Compound	Case	Method	Remark	Result
HfCp(NMe2)3 adsorbed on TiN(111), with a full layer of O in the places of the next N	coverage 0.68 per nm², intact	vdW-DF2	an idealized termination; a bond of the surface opens	shortest bond from adsorbate N to surface Ti 2.10 Å
adsorbed N atom on the bare (0001) surface of titanium	coverage of 0.84 nm⁻²	RPBE	the slab's magnetism is unchecked	shortest bond from adsorbate N to surface Ti 1.91 Å
NH3 adsorbed on bare anatase TiO2(101)	coverage 0.86 per nm², intact	r2SCAN+rVV10	-	shortest bond from adsorbate N to surface Ti 2.27 Å; largest Δd(N-H) on adsorption 0.006 Å